{"compound": "Ca6Si2NF", "space_group": "Fm-3m", "method": "DFT-PBEsol", "volume [Å³/atom]": 21.2}
{"compound": "Fe4CoPt2Ni", "space_group": "P4mm", "system": "(110) surface, 5.7 Å film", "method": "hybrid DFT (HSE06)", "net magnetic moment [μB/atom]": 2.04}
{"compound": "Ni3FeB2", "space_group": "C2", "system": "neutral Fe-on-Ni antisite defect (Fe(Ni)) (next to 4 B, 1 Fe and 10 Ni), 36-atom simulation cell", "method": "DFT-PBEsol", "mean outward shift of the defect site's first shell of neighbours [Å]": -0.005, "largest shift of a host atom [Å]": 0.044}
{"compound": "BiSb3Se4Te2", "space_group": "Cm", "system": "sheet, 1 layer", "method": "r²SCAN+D3(BJ)-ATM", "electron affinity [eV]": 4.59}